[DFT (PBE)] Ti3PO2 (space group Cmcm, orthorhombic): ρ = 4.82 g/cm³, ΔE vs. competing phases = 135 meV per atom, cohesive energy of the solid = 6.25 eV/atom, density of states at the Fermi energy = 0.65 per eV per atom
[r²SCAN, harmonic] Li4SnS3 (space group R-3m): frequency of the lowest-lying optic mode at the Brillouin-zone centre (r²SCAN, imaginary taken as negative) = 44 cm^-1, highest Γ-point phonon frequency without LO-TO splitting (r2SCAN) = 430 cm^-1, lowest r2SCAN phonon frequency at zone-boundary points q = G/2 (negative if imaginary) = -29 cm^-1, largest imaginary phonon frequency (r2SCAN, given as negative, 0 if none) = -29 cm^-1, phonon cutoff frequency from r2SCAN = 470 cm^-1